Calculated properties

amorphous BaTiO3 on a 4H-SiC substrate
functional: r²SCAN with hybrid band edges
remark: a learned potential made the glass; this method failed a lab check: barrier for electrons
electron barrier from 4H-SiC into BaTiO3: 0.395 eV

Pt(111) [Fm-3m] grown on SbI3(0001) [R-3]
functional: r²SCAN+rVV10
minimum distance across the interface d_min: 2.66 Å
interface dipole: 1.15 eV

Cd(0001) on Sn-ended SrSnO3(010) (orthorhombic perovskite structure)
functional: r²SCAN+rVV10
remark: this method failed a lab check: a work of adhesion's change between two substrates
ideal work of separation (W_sep): 1.07 J/m2
W_adh (upper limit 2 × metal surface energy): 0.92 J/m2
contact angle (CA): 0 degrees

vertical PtSeTe/Mo0.25W0.75S2 heterostructure of monolayers
functional: HSE06 with r²SCAN's spin-orbit shift
calculated band gap of Mo0.25W0.75S2: 2.048 eV
calculated band gap of PtSeTe: 1.131 eV